DFT (r2SCAN) gives a C dangling bond (backed by three C) near the interface of SiO2 on diamond(111) (0.8 Å into the diamond from interface 2, total charge 0, reaction: C• + H2 → C-H + H) (remark: one path at one site in one model; only H's modes are counted; not checked against measurements) a zero-point vibrational energy (ZPVE) correction to the forward barrier height, with H of -0.070 eV, a change in forward barrier height due to zero-point energy, deuterated of -0.049 eV, a zero-point energy correction to the reverse barrier for hydrogen of -0.064 eV, a ZPVE correction to the reverse reaction barrier with D of -0.045 eV, a reaction ZPE change, products minus reactants, with ¹H of -0.006 eV and a zero-point energy correction to the reaction energy, with deuterium of -0.004 eV. DFT (r2SCAN) gives near-interface regular oxygen atom, a-SiO2 on a-InGaZnO4, model no. 2 (0.5 Å into the amorphous SiO2 from interface 2, total charge +1, reaction: O-H → H on another O, sought towards the channel's middle) (remark: one path at one site in one model; the start is hardly a minimum; only H's modes are counted, with one too many at the saddle; not checked against measurements) a zero-point vibrational energy (ZPVE) correction to the forward barrier height, with H of -0.032 eV, a change in forward barrier height due to zero-point energy, deuterated of -0.023 eV, a zero-point energy correction to the reverse barrier for hydrogen of -0.051 eV, a ZPVE correction to the reverse reaction barrier with D of -0.036 eV, a reaction ZPE change, products minus reactants, with ¹H of 0.019 eV and a zero-point energy correction to the reaction energy, with deuterium of 0.013 eV. DFT (r2SCAN) gives an N vacancy close to the Si3N4/GaN interface for the two polar orientations of GaN (2.2 Å into the amorphous Si3N4 from interface 2, the N face, (000-1), of GaN against Si3N4, total charge +2, reaction: H in the N vacancy → the vacancy + H on a nearby anion) (remark: one path at one site in one model; only H's modes are counted; not checked against measurements) a zero-point vibrational energy (ZPVE) correction to the forward barrier height, with H of -0.074 eV, a change in forward barrier height due to zero-point energy, deuterated of -0.052 eV, a zero-point energy correction to the reverse barrier for hydrogen of -0.152 eV, a ZPVE correction to the reverse reaction barrier with D of -0.108 eV, a reaction ZPE change, products minus reactants, with ¹H of 0.079 eV and a zero-point energy correction to the reaction energy, with deuterium of 0.056 eV. DFT (r2SCAN) predicts that a Si dangling bond (three Si back bonds) near the interface of HfO2/SiO2/Si(001) (0.4 Å into the Si from interface 1, the upper (001) face of Si against SiO2, total charge +1, reaction: Si-H + H on an anion → bare Si + H2) (remark: one path at one site in one model; the reactants have a lower arrangement; the products have a lower arrangement; only H's modes are counted; the same calculation in HSE06 missed its lab check) has a zero-point vibrational energy (ZPVE) correction to the forward barrier height, with H of -0.178 eV, a change in forward barrier height due to zero-point energy, deuterated of -0.126 eV, a zero-point energy correction to the reverse barrier for hydrogen of -0.002 eV, a ZPVE correction to the reverse reaction barrier with D of -0.001 eV, a reaction ZPE change, products minus reactants, with ¹H of -0.176 eV and a zero-point energy correction to the reaction energy, with deuterium of -0.125 eV. DFT (r2SCAN) predicts that missing O atom near the interface of amorphous Al2O3 with amorphous In3GaZn2O8 (2.6 Å into the amorphous In3GaZn2O8 from interface 1, total charge +2, reaction: among the atoms of H in the O vacancy + H on a nearby anion, a step that breaks In-H, Zn-H and O-H and forms In-H and O-H) (remark: one path at one site in one model; a more direct path may be much lower; only H's modes are counted; not checked against measurements) has a zero-point vibrational energy (ZPVE) correction to the forward barrier height, with H of -0.108 eV, a change in forward barrier height due to zero-point energy, deuterated of -0.076 eV, a zero-point energy correction to the reverse barrier for hydrogen of -0.096 eV, a ZPVE correction to the reverse reaction barrier with D of -0.068 eV, a reaction ZPE change, products minus reactants, with ¹H of -0.012 eV and a zero-point energy correction to the reaction energy, with deuterium of -0.009 eV. DFT (r2SCAN) gives an O vacancy near the interface of amorphous HfO2 on amorphous In2O3 (0.6 Å into the amorphous In2O3 from interface 1, total charge 0, reaction: the O vacancy + H2 → 2 H on its cations) (remark: one path at one site in one model; only H's modes are counted; not checked against measurements) a zero-point vibrational energy (ZPVE) correction to the forward barrier height, with H of -0.148 eV, a change in forward barrier height due to zero-point energy, deuterated of -0.105 eV, a zero-point energy correction to the reverse barrier for hydrogen of -0.070 eV, a ZPVE correction to the reverse reaction barrier with D of -0.049 eV, a reaction ZPE change, products minus reactants, with ¹H of -0.078 eV and a zero-point energy correction to the reaction energy, with deuterium of -0.055 eV. DFT (r2SCAN) predicts that missing O atom near the interface of amorphous HfO2 with amorphous InGaZn4O7 (2.7 Å into the amorphous InGaZn4O7 from interface 1, total charge +2, reaction: H in the O vacancy + H on a nearby anion → the vacancy + H2) (remark: one path at one site in one model; only H's modes are counted; not checked against measurements) has a zero-point vibrational energy (ZPVE) correction to the forward barrier height, with H of -0.152 eV, a change in forward barrier height due to zero-point energy, deuterated of -0.108 eV, a zero-point energy correction to the reverse barrier for hydrogen of -0.061 eV, a ZPVE correction to the reverse reaction barrier with D of -0.043 eV, a reaction ZPE change, products minus reactants, with ¹H of -0.092 eV and a zero-point energy correction to the reaction energy, with deuterium of -0.065 eV. DFT (r2SCAN) predicts that the As_2O≡Ga• defect near the interface of Al2O3 on cation-ended In0.5Ga0.5As(001) (0.5 Å into the In0.5Ga0.5As from interface 2, the lower cation-terminated (001) face of In0.5Ga0.5As against Al2O3, total charge 0, reaction: among the atoms of Ga• + HF, a step that breaks In-As, In-F, Al-O and O-H and forms Ga-F, In-H and Al-F) (remark: one path at one site in one model; a more direct path may be much lower; the products have a lower arrangement; only H's modes are counted, with one too many at the saddle; not checked against measurements) has a zero-point vibrational energy (ZPVE) correction to the forward barrier height, with H of -0.208 eV, a change in forward barrier height due to zero-point energy, deuterated of -0.147 eV, a zero-point energy correction to the reverse barrier for hydrogen of -0.048 eV, a ZPVE correction to the reverse reaction barrier with D of -0.034 eV, a reaction ZPE change, products minus reactants, with ¹H of -0.160 eV and a zero-point energy correction to the reaction energy, with deuterium of -0.114 eV. DFT (r2SCAN) gives a Si dangling bond (three C back bonds) near the interface of SiO2 with the polar faces of 4H-SiC (0.8 Å into the 4H-SiC from interface 1, the Si face, (0001), of 4H-SiC against SiO2, total charge 0, reaction: Si• + H2 → Si-H + H) (remark: one path at one site in one model; the released atom ends up bonded, not free; only H's modes are counted; the same calculation in HSE06 missed its lab check) a zero-point vibrational energy (ZPVE) correction to the forward barrier height, with H of -0.072 eV, a change in forward barrier height due to zero-point energy, deuterated of -0.051 eV, a zero-point energy correction to the reverse barrier for hydrogen of -0.176 eV, a ZPVE correction to the reverse reaction barrier with D of -0.124 eV, a reaction ZPE change, products minus reactants, with ¹H of 0.104 eV and a zero-point energy correction to the reaction energy, with deuterium of 0.073 eV. DFT (r2SCAN) predicts that missing O atom near the interface of amorphous HfO2 with amorphous Al2O3 (5.0 Å into the amorphous Al2O3 from interface 1, total charge 0, reaction: the O vacancy + H2 → 2 H on its cations) (remark: one path at one site in one model; may include a change elsewhere in the stack; only H's modes are counted, with one too many at the saddle; not checked against measurements) has a zero-point vibrational energy (ZPVE) correction to the forward barrier height, with H of -0.077 eV, a change in forward barrier height due to zero-point energy, deuterated of -0.054 eV, a zero-point energy correction to the reverse barrier for hydrogen of -0.167 eV, a ZPVE correction to the reverse reaction barrier with D of -0.118 eV, a reaction ZPE change, products minus reactants, with ¹H of 0.091 eV and a zero-point energy correction to the reaction energy, with deuterium of 0.064 eV. DFT (r2SCAN) gives the oxygen monovacancy in the near-interface region of HfO2/SiO2 on (001) Si0.75Ge0.25 under Si-matched in-plane strain (0.7 Å into the amorphous SiO2 from interface 1, the upper (001) face of Si0.75Ge0.25 against SiO2, total charge 0, reaction: Si-Si + H2 → Si-H + H-Si) (remark: one path at one site in one model; the reactants have a lower arrangement; only H's modes are counted; not checked against measurements) a zero-point vibrational energy (ZPVE) correction to the forward barrier height, with H of -0.056 eV, a change in forward barrier height due to zero-point energy, deuterated of -0.040 eV, a zero-point energy correction to the reverse barrier for hydrogen of -0.134 eV, a ZPVE correction to the reverse reaction barrier with D of -0.095 eV, a reaction ZPE change, products minus reactants, with ¹H of 0.078 eV and a zero-point energy correction to the reaction energy, with deuterium of 0.055 eV. DFT (r2SCAN) gives an N dangling bond (backed by two Si) near the interface of nitrided SiO2 on Si0.75Ge0.25(110) strained to Si (0.3 Å into the amorphous SiO2 from interface 2, total charge +1, reaction: N-H + H on an anion → bare N + H2) (remark: one path at one site in one model; only H's modes are counted; not checked against measurements) a zero-point vibrational energy (ZPVE) correction to the forward barrier height, with H of -0.362 eV, a change in forward barrier height due to zero-point energy, deuterated of -0.256 eV, a zero-point energy correction to the reverse barrier for hydrogen of -0.089 eV, a ZPVE correction to the reverse reaction barrier with D of -0.063 eV, a reaction ZPE change, products minus reactants, with ¹H of -0.273 eV and a zero-point energy correction to the reaction energy, with deuterium of -0.193 eV. DFT (r2SCAN) gives a regular Si-O bond near the interface of SiO2 on the polar faces of Al0.25Ga0.75N (1.6 Å into the amorphous SiO2 from interface 1, the metal face, (0001), of Al0.25Ga0.75N against SiO2, total charge 0, reaction: Si-O + H2 → Si-H + H-O) (remark: one path at one site in one model; may include a change elsewhere in the stack; only H's modes are counted, with one too many at the saddle; not checked against measurements) a zero-point vibrational energy (ZPVE) correction to the forward barrier height, with H of 0.079 eV, a change in forward barrier height due to zero-point energy, deuterated of 0.056 eV, a zero-point energy correction to the reverse barrier for hydrogen of -0.075 eV, a ZPVE correction to the reverse reaction barrier with D of -0.053 eV, a reaction ZPE change, products minus reactants, with ¹H of 0.155 eV and a zero-point energy correction to the reaction energy, with deuterium of 0.109 eV. DFT (r2SCAN) gives silicon dangling bond with two Si neighbors and one O neighbor, near the interface between Si(001) and Al2O3 (0.6 Å into the Si from interface 1, the upper (001) face of Si against Al2O3, total charge 0, reaction: Si-H → bare Si + H in a nearby bond) (remark: one path at one site in one model; more than one step, with one saddle converged; only H's modes are counted; the same calculation in HSE06 missed its lab check) a zero-point vibrational energy (ZPVE) correction to the forward barrier height, with H of -0.063 eV, a change in forward barrier height due to zero-point energy, deuterated of -0.045 eV, a zero-point energy correction to the reverse barrier for hydrogen of -0.060 eV, a ZPVE correction to the reverse reaction barrier with D of -0.043 eV, a reaction ZPE change, products minus reactants, with ¹H of -0.003 eV and a zero-point energy correction to the reaction energy, with deuterium of -0.002 eV. DFT (r2SCAN) gives oxygen atom at a regular site near the amorphous Al2O3/amorphous InGa3Zn2O8 interface (0.3 Å into the amorphous InGa3Zn2O8 from interface 1, total charge +1, reaction: O-H → H on another O, sought towards the channel's middle) (remark: one path at one site in one model; only H's modes are counted; not checked against measurements) a zero-point vibrational energy (ZPVE) correction to the forward barrier height, with H of -0.134 eV, a change in forward barrier height due to zero-point energy, deuterated of -0.095 eV, a zero-point energy correction to the reverse barrier for hydrogen of -0.132 eV, a ZPVE correction to the reverse reaction barrier with D of -0.093 eV, a reaction ZPE change, products minus reactants, with ¹H of -0.002 eV and a zero-point energy correction to the reaction energy, with deuterium of -0.002 eV. DFT (r2SCAN) gives missing O atom near the interface of amorphous HfO2 with amorphous InGa3Zn2O8 (0.7 Å into the amorphous InGa3Zn2O8 from interface 1, total charge 0, reaction: the O vacancy + H2 → 2 H on its cations) (remark: one path at one site in one model; an end point may not be fully relaxed; more than one step, with one saddle converged; the products have a lower arrangement; only H's modes are counted; not checked against measurements) a zero-point vibrational energy (ZPVE) correction to the forward barrier height, with H of -0.083 eV, a change in forward barrier height due to zero-point energy, deuterated of -0.059 eV, a zero-point energy correction to the reverse barrier for hydrogen of -0.112 eV, a ZPVE correction to the reverse reaction barrier with D of -0.079 eV, a reaction ZPE change, products minus reactants, with ¹H of 0.029 eV and a zero-point energy correction to the reaction energy, with deuterium of 0.020 eV.